DFT results

compound	case	functional	remark	result
amorphous InGaZnO₄ quenched at 3 K/ps	In atom (neighbours O at 2.05, 2.16, 2.19 and 2.37 Å; nearest metal Zn at 2.95 Å; 2.04 Å from the defect) at an O vacancy holding one H (charge 0; as H on metal; the missing O was bonded to 1 In, 1 Ga and 1 Zn; nearest metals Ga at 2.0 Å, In at 2.0 Å, Zn at 2.1 Å, Zn at 2.8 Å and Ga at 3.0 Å)	LAK on r2SCAN geometries	a learned potential made the glass; it may ionize in a larger cell; this form is never the stable one in HSE06	integrated s spin density within the atom's PAW sphere 0.048 electrons; p-orbital spin population in the atom's PAW sphere 0.029 electrons; d-orbital spin population in the atom's PAW sphere 0.005 electrons
amorphous mixed oxide of indium, gallium and zinc in the atomic proportions 1:4:1	Ga atom (neighbours O at 1.84, 1.86, 1.86 and 1.87 Å; nearest metal Ga at 3.06 Å; 4.41 Å from the defect) at an O vacancy (charge +1; the missing O was bonded to 1 In and 2 Ga; nearest metals In at 1.6 Å, Ga at 2.6 Å, Ga at 3.1 Å, Zn at 3.3 Å and Ga at 3.4 Å)	HSE06 on r2SCAN geometries	a learned potential made the glass; this form is never the stable one in HSE06	integrated s spin density within the atom's PAW sphere 0.002 electrons; p-orbital spin population in the atom's PAW sphere 0.001 electrons; d-orbital spin population in the atom's PAW sphere 0.001 electrons
amorphous mixed oxide of indium, gallium and zinc in the atomic proportions 4:2:3	O atom (neighbours Zn at 2.04 Å (which has 4 O), In at 2.17 Å (5 O), In at 2.24 Å (5 O), In at 2.26 Å (5 O); 2.33 Å from the defect) at interstitial H (charge 0; as H on metal; nearest metals In at 2.0 Å, In at 2.2 Å, Ga at 2.3 Å, In at 2.5 Å and In at 3.3 Å)	HSE06 on r2SCAN geometries	a learned potential made the glass; this form is never the stable one in HSE06	integrated s spin density within the atom's PAW sphere 0.004 electrons; p-orbital spin population in the atom's PAW sphere 0.092 electrons
amorphous In-Ga-Zn oxide (In:Ga:Zn = 1:3:2)	In atom (neighbours O at 2.11, 2.12, 2.17, 2.20, 2.23 and 2.48 Å; nearest metal Ga at 3.01 Å; 5.54 Å from the defect) at an O vacancy (charge +1; the missing O was bonded to 2 Ga and 1 Zn; nearest metals Ga at 1.7 Å, Zn at 2.9 Å, Ga at 3.0 Å, Ga at 3.1 Å and Ga at 3.3 Å)	LAK on r2SCAN geometries	a learned potential made the glass; this form is never the stable one in HSE06	integrated s spin density within the atom's PAW sphere 0.002 electrons; p-orbital spin population in the atom's PAW sphere 0.000 electrons; d-orbital spin population in the atom's PAW sphere 0.001 electrons
a-GaZnO (Ga:Zn = 1:2)	Zn atom (neighbours O at 1.91, 1.94, 2.03 and 2.03 Å; nearest metal Zn at 2.95 Å; 5.06 Å from the defect) at an O vacancy holding one H (charge 0; as H on metal; the missing O was bonded to 1 Ga and 2 Zn; nearest metals Zn at 1.4 Å, Zn at 2.0 Å, Ga at 2.6 Å, Ga at 3.2 Å and Zn at 3.5 Å)	LAK on r2SCAN geometries	a learned potential made the glass; this form is never the stable one in HSE06	integrated s spin density within the atom's PAW sphere 0.002 electrons; p-orbital spin population in the atom's PAW sphere 0.003 electrons; d-orbital spin population in the atom's PAW sphere 0.003 electrons
a-InGaO (In:Ga = 1:5)	Ga atom (neighbours O at 1.83, 1.84, 1.85 and 1.86 Å; nearest metal Ga at 3.01 Å; 6.86 Å from the defect) at an O vacancy holding one H (charge 0; as H on metal; the missing O was bonded to 1 In and 2 Ga; nearest metals Ga at 1.8 Å, In at 2.1 Å, Ga at 2.7 Å, Ga at 3.5 Å and Ga at 3.6 Å)	HSE06 on r2SCAN geometries	a learned potential made the glass; it may ionize in a larger cell; this form is never the stable one in HSE06	integrated s spin density within the atom's PAW sphere 0.013 electrons; p-orbital spin population in the atom's PAW sphere 0.006 electrons; d-orbital spin population in the atom's PAW sphere 0.001 electrons
amorphous mixed oxide of indium, gallium and zinc in the atomic proportions 1:2:1	H atom (neighbours Zn at 1.86 Å (which has 3 O), In at 2.09 Å (5 O); nearest O at 2.67 and 2.71 Å; H at 0.930 Å) at an O vacancy holding two H (charge +1; as H2; the missing O was bonded to 2 In, 1 Ga and 1 Zn; nearest metals Zn at 2.3 Å, In at 2.3 Å, In at 2.5 Å, Ga at 2.5 Å and In at 3.3 Å)	LAK on r2SCAN geometries	a learned potential made the glass; this form is never the stable one in HSE06	integrated s spin density within the atom's PAW sphere 0.057 electrons